First-principles data

monoclinic zirconia, complex of hafnium on the zirconium site and hydrogen at an interstitial site, defect charge of -1 by r2SCAN (remark: such values missed their lab check) -> initial-state shift in O 1s core-electron binding energy (ΔCEBE) from its perfect-crystal value, for a single atom 3.1 Å from the defect center -0.23 eV, initial-state shift in O 1s core-electron binding energy (ΔCEBE) from its perfect-crystal value, for a single atom 3.2 Å from the defect center -0.24 eV, initial-state shift in O 1s core-electron binding energy (ΔCEBE) from its perfect-crystal value, for a single atom 3.4 Å from the defect center -0.18 eV, initial-state shift in O 1s core-electron binding energy (ΔCEBE) from its perfect-crystal value, for a single atom 3.6 Å from the defect center -0.32 eV, O 1s core-electron binding energy shift ΔCEBE referenced to defect-free bulk (initial-state model, mean of 2 atoms at a distance of 4.1 Å from the defect centre) -0.27 eV
α-alumina, complex of lanthanum on the aluminum site and silicon on the aluminum site, defect charge of -1 by r2SCAN (remark: such values missed their lab check) -> initial-state shift in O 1s core-electron binding energy (ΔCEBE) from its perfect-crystal value, for a single atom 4.2 Å from the defect center -0.81 eV
monoclinic hafnium oxide (P2₁/c, no. 14), complex of lutetium on the hafnium site and an oxygen-site vacancy, +1 charge state, on the oxygen site with 3 hafnium neighbors between 2.04 and 2.14 Å by r2SCAN (remark: such values missed their lab check) -> initial-state shift in O 1s core-electron binding energy (ΔCEBE) from its perfect-crystal value, for a single atom 5.1 Å from the defect center 0.65 eV